First-principles data

the gas-phase reaction WCp2H2 + H2O → WCp2H(OH) + H2 / CCSD(T)//PBE0-D3(BJ) (remark: not checked against measurements; the barrier from the reactants' complex may be much higher) / Δ‡H (one step, 298 K, from separated reactants): 205.8 kJ mol⁻¹
reaction Ru(acac)2(CO)2* + H* → Ru(acac)(CO)2* + Hacac* on Ru(0001) precovered with 5.0 H per nm², 1.59 nm² cell, Hacac: acetylacetone (enol), acac: acetylacetonate / harmonic transition-state theory on RPBE//rev-vdW-DF2 (remark: the search may have missed a lower arrangement of the layer; only an estimate, as no saddle converged; may be too fast, as any rise to the separated fragments isn't counted) / base-10 logarithm of the per-site forward rate constant in s⁻¹ at 200 °C and unit coverages: 0.9 / base-10 logarithm of the per-site forward rate constant in s⁻¹ at 300 °C and unit coverages: 3.2 / base-10 logarithm of the per-site forward rate constant in s⁻¹ at 400 °C and unit coverages: 4.8
a-SiO2 with OSi(CH3)3 and OH surface densities of 2.1 and 2.1 nm⁻², band of the rock of CH3 bonded to Si (mixed with the antisymmetric Si-C stretch of CH3 bonded to Si; the 2nd highest in wavenumber of 3 such; 6 modes per cell), slab model with a cell area of 1.5 nm² / DFT (PBEsol) (remark: such values missed their lab check in r2SCAN+rVV10; one small patch, and a learned potential made the glass) / intensity-weighted band centre (harmonic): 744 1/cm
reaction 3 [AlH(CH3)2]2(g) + 1/2 [ScI3]2(g) → Al3Sc(s) + 3 AlI(g) + 3 H2(g) + 12 CH3(g) / ωB97M(2) with measured sublimation enthalpies and rev-vdW-DF2's formation energy of the solid (remark: the same calculation in ωB97M-V missed its lab check) / ΔH_rxn(298 K): 27.53 eV
180° domain wall on the (10-10) plane in wurtzite BeO, (10-10) inversion domain boundary, IDB* structure, ε_xx = ε_yy = -4% with z ∥ c / r2SCAN+rVV10 (remark: not checked against measurements) / domain-wall energy: 270.9 mJ/m² / barrier to domain-wall propagation by one step, whole wall moving together: 677.4 mJ/m² / threshold field for barrier-free displacement of the whole domain wall at 0 K: 41 MV/cm / change in polarization across the domain wall: 275.4 μC/cm²
the gas-phase silylation Nb((CH3)3CN)(N(CH3)2)3 + Si2H6 → Nb((CH3)3CN)(N(CH3)2)2(SiH3) + SiH3N(CH3)2 / transition-state theory with Eckart tunneling on PW6B95-D3(BJ)//ωB97X-D3(BJ) (remark: not checked against measurements) / log₁₀ of the rate coefficient in cm³ molecule⁻¹ s⁻¹ at 100 °C in the high-pressure limit: -21.7 / log₁₀ of the rate coefficient in cm³ molecule⁻¹ s⁻¹ at 200 °C in the high-pressure limit: -20.5 / log₁₀ of the rate coefficient in cm³ molecule⁻¹ s⁻¹ at 300 °C in the high-pressure limit: -19.7 / log₁₀ of the rate coefficient in cm³ molecule⁻¹ s⁻¹ at 400 °C in the high-pressure limit: -19.0
gas-phase dissociative electron attachment e⁻ + GeMeCl2 → GeMeCl + Cl⁻ / CCSD(T)//ωB97X-D3(BJ) (remark: not checked against measurements) / thermochemical onset at 0 K: -0.97 eV
Ca-doped polar orthorhombic HfO2 (Pca2₁) with Ca on 3.12% of cation sites and charge-compensating vacancies on 1.56% of O sites, ε = -1% (biaxial), (001) film, Hf31CaO63 SQS supercell, uniform P reversal along the tetragonal-mediated path / DFT-LDA (remark: the same calculation in r2SCAN+rVV10 missed its lab check; real films switch at far lower fields) / ideal coercive field from the steepest point of the switching energy profile, forward: 13.8 MV/cm / backward intrinsic coercive field (maximum-slope estimate from the switching path): 11.8 MV/cm
amorphous In-Ga oxide (In:Ga = 1:1), O atom (bonded to 2 In and 1 Ga; 3.73 Å from the defect) at an O vacancy holding one H (charge -1; as H on metal; the missing O was bonded to 3 In and 1 Ga; nearest metals Ga at 1.7 Å, In at 1.8 Å, In at 2.5 Å, Ga at 3.6 Å and Ga at 3.7 Å) / HSE06 on r2SCAN geometries (remark: such values missed their lab check; a learned potential made the glass; metals trap two of the electrons, and in HSE06 such forms are almost never as stable as charge +1) / ¹⁷O QCC (C_Q): 3.93 MHz
gaseous Co(MeCp)(CO), name: carbonyl(methylcyclopentadienyl)cobalt / ωB97M-V without VV10//ωB97X-D3(BJ) (remark: not checked against measurements) / mean static electronic polarizability volume α′: 16.2 Å³
titanium–cesium neutral-atom pair in isolation, state: lowest found, ratio: interaction energy / unscreened nuclear repulsion energy / scalar-relativistic r2SCAN (remark: not checked against measurements; r2SCAN's free Ti atom has a configuration that isn't the lowest in CCSD(T)) / screening function φ(1 Å): 0.0105 / screening function φ(1.1 Å): 0.00772 / screening function φ(1.2 Å): 0.00572 / screening function φ(1.3 Å): 0.00425 / screening function φ(1.4 Å): 0.00318 / screening function φ(1.5 Å): 0.00237
gas-phase dissociation ZnEt(OSiH3)⁺ → ZnEt + SiH3O⁺ (rearranged) / ωB97M-V//ωB97X-D3(BJ) (remark: not checked against measurements) / ΔE_diss(0 K): 1.26 eV
Hf-doped SrTiO3 perovskite (1 Hf replacing Ti per 4 f.u.), (111) film at +2% biaxial strain, space group P1, pseudocubic axes a ≤ b ≤ c, single domain at 0 K and fixed strain / r2SCAN+rVV10 with PBEsol's Born charges and ε∞ (remark: this method missed its lab check; for one orientation of the dopants; the cell is polar, so this may be a frozen ferroelectric's response; r2SCAN+rVV10 missed a lab check of how strain shifts anatase's soft mode; omits the quantum motion that keeps real SrTiO3 non-polar) / polarisation response to a 1 MV/cm field normal to the film, in the more polarisable sense: 5.91 μC/cm² / energy density ∫E dP on charging to 1 MV/cm in the softer of the two out-of-plane directions: 3.07 J/cm³
zinc-blende Si0.5Ge0.5, Rh-on-Si substitution (RhSi), alloy with ordered site occupancy, spin-only moment 0 μ_B at charge state +1, 1 μ_B at charge state 0 / HISS (remark: the same atoms are lower as another defect; such values missed their lab check) / structural relaxation energy of the q = +1 state from the atomic positions of the q = 0 state: 0.17 eV / S_HR in charge state +1, from the geometry of charge state 0: 12 / accepting-mode phonon energy ħΩ for charge state +1, along the +1/0 configuration coordinate: 14 meV / structural relaxation energy of the q = 0 state from the atomic positions of the q = +1 state: 0.16 eV / S_HR in charge state 0, from the geometry of charge state +1: 12 / accepting-mode phonon energy ħΩ for charge state 0, along the +1/0 configuration coordinate: 13 meV
aqueous cleavage of the Si-Si bond of Si(OH)-Si at a corner of a ten-atom cage cut from silicon and capped with H, as on a (111) face (a cluster model of silicon) by water, in neat water with 3 additional explicit waters, associative route / LC-ωPBE-D3(BJ)/SMD//B3LYP-D4 (remark: this method missed its lab check; in ωB97M-V/SMD it lies below a neighboring minimum, so is no barrier from that side) / free energy of the third transition state (2 hydrogen transfers) relative to the isolated reactants at 25 °C: 115.6 kJ mol⁻¹
a Ga vacancy near the interface of Al2O3 on GaN(0001), 0.8 Å into the GaN from interface 1, the Ga face, (0001), of GaN against Al2O3, at a site bonded to 3 N + 1 O, Fermi level at the VBM of GaN, against α-Ga / r2SCAN meta-GGA (remark: one site in one model; includes a wider rearrangement of the stack; not converged with the cell's size; not checked against measurements) / E_f (q = -2): 8.98 eV / E_f (q = -3): 10.65 eV
EuGe2-type strontium digermanide / r2SCAN + Boltzmann transport with electron-phonon scattering (remark: this method missed its lab check on Hall coefficients for a constant mean free path; so anisotropic that a polycrystal's value can lie far from the mean) / ordinary R_H at 295 K (H ∥ a, low-field limit, negative if electron-like): 153 ×10⁻¹⁰ m³/C / low-field ordinary R_H (295 K, H ∥ c): 89.8 ×10⁻¹⁰ m³/C / orientationally averaged weak-field ordinary Hall coefficient at 295 K: 132 ×10⁻¹⁰ m³/C / lattice-scattering-limited Hall mobility at 295 K based on averages over directions: 240 cm²/(V s)
fluorite-type CoSi2 (Fm-3m), Sb on Si's site / DFT (PBEsol) (remark: not checked against measurements) / trace of the relaxation volume tensor: 9.7 Å³ / biaxial strain coefficient of the formation energy, (001) plane, tensile strain positive: -92 meV/% / ∂E_form/∂ε for [100] uniaxial loading with free lateral relaxation, tensile strain positive: -29 meV/%
gas-phase dissociative ionization e⁻ + SiMe3(nPr) → SiMe3 + nPr⁺ (rearranged) + 2 e⁻ / ωB97M-V//ωB97X-D3(BJ) (remark: not checked against measurements) / thermochemical onset at 0 K: 10.95 eV
clean 2×1-reconstructed Si(001) surface, band of the antisymmetric Si-H stretch of SiH2 bonded to C and Ge (one mode per cell) at the reacting site after the step SiH3CH3(g) → SiH2CH3* + H* (at neighbouring atoms of two dimers in one row (bare Si and bare Ge)), slab model with a cell area of 2.4 nm² / r2SCAN+rVV10 (remark: not checked against measurements; this method's intensities are noisy on Si and Ge, and weak ones by twofold or more; the product may have lower forms) / absolute IR intensity A per cell (E-field perpendicular to the surface): 4.1 km/mol
elementary step AlH2* + CuI* → AlH2I* + Cu* on Al-terminated θ-CuAl2(001) / harmonic transition-state theory on r2SCAN+rVV10//rev-vdW-DF2 (remark: the same calculation in rev-vdW-DF2 missed its lab check on barriers; the surface itself rearranges) / base-10 logarithm of the per-site forward rate constant in s⁻¹ at 200 °C and unit coverages: 7.5 / base-10 logarithm of the per-site forward rate constant in s⁻¹ at 300 °C and unit coverages: 8.3 / base-10 logarithm of the per-site forward rate constant in s⁻¹ at 400 °C and unit coverages: 8.9 / log₁₀(k_−1/s⁻¹), reverse step, per site with θ = 1 for each reacting adsorbate, T = 300 °C: 9.9
Sb adatom on freestanding monolayer 1T-SnS2 / r2SCAN+rVV10 (remark: depends on the cell's size; a carrier spreads over the cell; not checked against measurements) / binding energy of the free neutral atom to the sheet (positive if bound): 0.99 eV
gas-phase reaction TaF4(NEtMe) → TaF4 + NEtMe / a collision-limit estimate on PBE0-D3(BJ) (remark: not checked against measurements) / log₁₀ of the upper-bound high-pressure-limit rate coefficient in s⁻¹ at 200 °C: -18.4 / log₁₀ of the upper-bound high-pressure-limit rate coefficient in s⁻¹ at 300 °C: -11.8 / log₁₀ of the upper-bound high-pressure-limit rate coefficient in s⁻¹ at 400 °C: -7.1
ion-pair production in the gas phase (e + Ni(C2H4)(CO)3 → CO⁺ + Ni(C2H4)(CO)2⁻ + e) / r2SCAN-D4//ωB97X-D3(BJ) (remark: not checked against measurements) / thermochemical onset at 0 K: 14.22 eV